DFT results

Compound	Space group	System	Functional	Remark	Result
Co3Pt	Pm-3m	(111) surface, 6.2 Å film	r²SCAN	-	net spin moment 1.6 μ_B/atom
SrB4S7	No. 31	Ba_Sr defect, sublattice concentration 1/4	r2SCAN+rVV10	-	theoretical widest gap in the density of states around E_F 3.045 eV; theoretical energy separation between the highest filled and lowest empty states 3.045 eV
SnSi5Ge6	No. 6	O_i^{0} defect, relative to the pure elements, supercell of 24 atoms	SevenNet-l3i5 (machine-learned potential)	doubtful	formation energy E_f -1.8 eV
Sn2GeSiO8	No. 35	-	HSE06@PBE	-	theoretical smallest direct gap 3.314 eV
B2NP	No. 156	P_B^{0} defect (4-fold site), simulation box of 36 atoms	PBE	doubtful: the result may have an error that comes from the set-up or the analysis	average nearest-neighbor outward relaxation at the defect site 0.217 angstrom
ordered W0.5Mo0.5Te2	No. 8	-	GLLB-SC	doubtful	average electron effective mass 0.52 m0
CdZn2Se3	P3m1	In substituting for Cd (site 2 of 2), 1 in 6	r²SCAN	doubtful: the moment doesn't fit the electron count, so bands are partly filled on this k-mesh	net spin magnetization integrated over the cell 0.778 μB; maximum atom-resolved spin moment 0.145 μB
ordered In0.25Ga0.75As	No. 38	Sn_In defect, sublattice concentration 1/4	PBE	doubtful	substitution energy E_sub 0.6 eV